Cl2OZn2 in Fddd, +1% [001] uniaxial strain by GGA-PBEsol (remark: doubtful) => direction-averaged hole mass mh (harmonic mean) 1.242 m_e